{"compound": "RbSH", "space_group": "P21/m", "method": "r²SCAN+rVV10", "n(Rb 4p) per atom summed over filled states": 6.0, "rubidium 4p band centre (filled states only, valence band top at zero) [eV]": -9.79, "n(H 1s) per atom summed over filled states": 0.7, "hydrogen 1s band centre (filled states only, valence band top at zero) [eV]": -5.59, "n(S 3p) per atom summed over filled states": 5.0, "sulfur 3p band centre (filled states only, valence band top at zero) [eV]": -1.18}
{"compound": "Rb₃LiCd₂H₈", "space_group": "P3̄m1, #164", "method": "r2SCAN meta-GGA", "n(Rb 4p) per atom summed over filled states": 6.0, "rubidium 4p band centre (filled states only, valence band top at zero) [eV]": -9.96, "n(Cd 4d) per atom summed over filled states": 10, "cadmium 4d band centre (filled states only, valence band top at zero) [eV]": -6.86, "n(H 1s) per atom summed over filled states": 1.6, "hydrogen 1s band centre (filled states only, valence band top at zero) [eV]": -1.23}
{"compound": "C₁₈H₂₈N₄O₂S₂Si", "space_group": "P1̄, #2", "method": "r²SCAN+rVV10", "n(C 2p) per atom summed over filled states": 2.8, "carbon 2p band centre (filled states only, valence band top at zero) [eV]": -4.75, "n(O 2p) per atom summed over filled states": 4.7, "oxygen 2p band centre (filled states only, valence band top at zero) [eV]": -4.62, "n(S 3p) per atom summed over filled states": 4.3, "sulfur 3p band centre (filled states only, valence band top at zero) [eV]": -1.85}
{"compound": "ZrRuIn₅", "space_group": "P4/mmm, #123", "method": "r2SCAN meta-GGA", "n(Zr 4d) per atom summed over filled states": 3.2, "occupied Zr 4d band center relative to the Fermi level [eV]": -2.20, "n(Ru 4d) per atom summed over filled states": 7.7, "occupied Ru 4d band center relative to the Fermi level [eV]": -2.00, "n(In 5s) per atom summed over filled states": 1.0, "occupied In 5s band center relative to the Fermi level [eV]": -6.16}
{"compound": "BaLaRh4", "space_group": "F-43m", "method": "r2SCAN meta-GGA", "n(Rh 4d) per atom summed over filled states": 8.4, "occupied Rh 4d band center relative to the Fermi level [eV]": -1.94}
{"compound": "Y2Ir3PtSi4", "space_group": "P-4m2", "method": "r2SCAN meta-GGA", "n(Si 3p) per atom summed over filled states": 2.8, "occupied Si 3p band center relative to the Fermi level [eV]": -4.36}
{"compound": "ZrTi₂In", "space_group": "P4/mmm, #123", "method": "r2SCAN meta-GGA", "n(In 5p) per atom summed over filled states": 2.7, "occupied In 5p band center relative to the Fermi level [eV]": -2.48}
{"compound": "Sc₂Ag₂In", "space_group": "P4/mbm, #127", "method": "r2SCAN meta-GGA", "n(Sc 3d) per atom summed over filled states": 1.8, "occupied Sc 3d band center relative to the Fermi level [eV]": -1.76, "n(Ag 4d) per atom summed over filled states": 9.7, "occupied Ag 4d band center relative to the Fermi level [eV]": -5.58, "n(In 5s) per atom summed over filled states": 1.3, "occupied In 5s band center relative to the Fermi level [eV]": -5.71}
{"compound": "Ti₈GaSi₂", "space_group": "C2/m, #12", "method": "r2SCAN meta-GGA", "n(Si 3p) per atom summed over filled states": 3.2, "occupied Si 3p band center relative to the Fermi level [eV]": -3.22}
{"compound": "TlGeF3", "space_group": "P21/m", "method": "r²SCAN+rVV10", "n(Ge 4p) per atom summed over filled states": 1.1, "germanium 4p band centre (filled states only, valence band top at zero) [eV]": -3.68, "n(F 2p) per atom summed over filled states": 5.6, "fluorine 2p band centre (filled states only, valence band top at zero) [eV]": -4.34}
{"compound": "Sb2O5", "space_group": "Pbam", "method": "r2SCAN meta-GGA", "n(Sb 5s) per atom summed over filled states": 0.6, "antimony 5s band centre (filled states only, valence band top at zero) [eV]": -9.17, "n(Sb 5p) per atom summed over filled states": 1.1, "antimony 5p band centre (filled states only, valence band top at zero) [eV]": -5.59, "n(O 2p) per atom summed over filled states": 5.1, "oxygen 2p band centre (filled states only, valence band top at zero) [eV]": -2.93}
{"compound": "Ti5Ru4Ir", "space_group": "P4/mmm", "method": "r2SCAN meta-GGA", "n(Ti 3d) per atom summed over filled states": 2.8, "occupied Ti 3d band center relative to the Fermi level [eV]": -3.05, "n(Ru 4d) per atom summed over filled states": 7.4, "occupied Ru 4d band center relative to the Fermi level [eV]": -3.28, "n(Ir 5d) per atom summed over filled states": 8.0, "occupied Ir 5d band center relative to the Fermi level [eV]": -4.15}
{"compound": "MgIrCuSn", "space_group": "F4̄3m, #216", "method": "r2SCAN meta-GGA", "n(Ir 5d) per atom summed over filled states": 8.5, "occupied Ir 5d band center relative to the Fermi level [eV]": -2.70, "n(Cu 3d) per atom summed over filled states": 9.8, "occupied Cu 3d band center relative to the Fermi level [eV]": -3.49, "n(Sn 5s) per atom summed over filled states": 1.4, "occupied Sn 5s band center relative to the Fermi level [eV]": -8.85}
{"compound": "Sr2Zn2GeSi", "space_group": "P-6m2", "method": "r2SCAN meta-GGA", "n(Zn 3d) per atom summed over filled states": 10, "occupied Zn 3d band center relative to the Fermi level [eV]": -7.65, "n(Ge 4s) per atom summed over filled states": 1.7, "occupied Ge 4s band center relative to the Fermi level [eV]": -8.50, "n(Ge 4p) per atom summed over filled states": 4.3, "occupied Ge 4p band center relative to the Fermi level [eV]": -2.12}
{"compound": "LiSr₃Cd", "space_group": "Cmcm, #63", "method": "r2SCAN meta-GGA", "n(Cd 4d) per atom summed over filled states": 10, "occupied Cd 4d band center relative to the Fermi level [eV]": -8.79}
{"compound": "Mg4P6ON12", "space_group": "I-43m", "method": "r2SCAN meta-GGA", "n(P 3p) per atom summed over filled states": 1.4, "phosphorus 3p band centre (filled states only, valence band top at zero) [eV]": -6.50, "n(O 2p) per atom summed over filled states": 5.5, "oxygen 2p band centre (filled states only, valence band top at zero) [eV]": -2.59, "n(N 2p) per atom summed over filled states": 4.5, "nitrogen 2p band centre (filled states only, valence band top at zero) [eV]": -3.23}
{"compound": "NbNiRhGa", "space_group": "I4̄m2, #119", "method": "r2SCAN meta-GGA", "n(Ga 4s) per atom summed over filled states": 1.1, "occupied Ga 4s band center relative to the Fermi level [eV]": -7.74, "n(Ga 4p) per atom summed over filled states": 2.5, "occupied Ga 4p band center relative to the Fermi level [eV]": -3.73}
{"compound": "BaRh₆SiSb₃", "space_group": "P6̄m2, #187", "method": "r2SCAN meta-GGA", "n(Sb 5s) per atom summed over filled states": 1.6, "occupied Sb 5s band center relative to the Fermi level [eV]": -10.32, "n(Sb 5p) per atom summed over filled states": 3.4, "occupied Sb 5p band center relative to the Fermi level [eV]": -4.25}
{"compound": "Ba₂PdBi₅", "space_group": "I4mm, #107", "method": "r²SCAN+rVV10", "n(Bi 6p) per atom summed over filled states": 3.6, "occupied Bi 6p band center relative to the Fermi level [eV]": -2.34}
{"compound": "Mg₃Au₆In", "space_group": "P2₁/m, #11", "method": "r2SCAN meta-GGA", "n(Au 5d) per atom summed over filled states": 9.8, "occupied Au 5d band center relative to the Fermi level [eV]": -4.87, "n(In 5s) per atom summed over filled states": 1.4, "occupied In 5s band center relative to the Fermi level [eV]": -6.04, "n(In 5p) per atom summed over filled states": 2.7, "occupied In 5p band center relative to the Fermi level [eV]": -3.95}
{"compound": "Zr3TlS", "space_group": "Cmcm", "method": "r2SCAN meta-GGA", "n(Zr 4d) per atom summed over filled states": 3.1, "occupied Zr 4d band center relative to the Fermi level [eV]": -2.06, "n(Tl 6s) per atom summed over filled states": 1.3, "occupied Tl 6s band center relative to the Fermi level [eV]": -7.27, "n(Tl 6p) per atom summed over filled states": 2.5, "occupied Tl 6p band center relative to the Fermi level [eV]": -2.08}
{"compound": "C16H20CuMo6N6O22", "space_group": "P-1", "method": "r²SCAN+rVV10", "n(O 2p) per atom summed over filled states": 4.8, "oxygen 2p band centre (filled states only, valence band top at zero) [eV]": -3.42, "n(N 2p) per atom summed over filled states": 3.2, "nitrogen 2p band centre (filled states only, valence band top at zero) [eV]": -6.23, "n(H 1s) per atom summed over filled states": 0.5, "hydrogen 1s band centre (filled states only, valence band top at zero) [eV]": -7.03}
{"compound": "SrMnZrN3", "space_group": "P21/m", "method": "r2SCAN meta-GGA", "n(Mn 3d) per atom summed over filled states": 5.3, "manganese 3d band centre (filled states only, valence band top at zero) [eV]": -3.41, "n(Zr 4d) per atom summed over filled states": 2.1, "zirconium 4d band centre (filled states only, valence band top at zero) [eV]": -3.70, "n(N 2p) per atom summed over filled states": 4.3, "nitrogen 2p band centre (filled states only, valence band top at zero) [eV]": -3.65}
{"compound": "MgPd₂Te", "space_group": "P4/mmm, #123", "method": "r2SCAN meta-GGA", "n(Pd 4d) per atom summed over filled states": 9.5, "occupied Pd 4d band center relative to the Fermi level [eV]": -2.96, "n(Te 5s) per atom summed over filled states": 1.8, "occupied Te 5s band center relative to the Fermi level [eV]": -12.42, "n(Te 5p) per atom summed over filled states": 4.4, "occupied Te 5p band center relative to the Fermi level [eV]": -4.72}